Simulation summary

formula; space group; theory; result
tetragonal Mg7NiO8; P4/mmm, tetragonal; r²SCAN+U; "highest phonon frequency 690 cm-1; highest longitudinal phonon frequency at gamma 688 cm-1; mean phonon frequency 392 cm-1; Debye temperature of the mean phonon frequency 752 K; widest phonon gap 0 cm-1; zero point energy 72.9 meV/atom"
orthorhombic NaScP2S6; Fdd2, orthorhombic; DFT (r2SCAN); "energy above hull 0.0 meV/atom; cohesive energy 3.98 eV/atom; density 2.11 g/cm³"
tetragonal Cs2PdI2Br4; I4/mmm, tetragonal; HSE06 + spin-orbit coupling; "undoped conductivity over relaxation time (600 K) 0.00050 ×10¹⁸ per Ω m s; undoped conductivity over relaxation time (900 K) 0.028 ×10¹⁸ per Ω m s"
orthorhombic CsSmCdTe3; Cmcm, orthorhombic; r²SCAN and r²SCAN+rVV10; highest polar longitudinal frequency 170 cm-1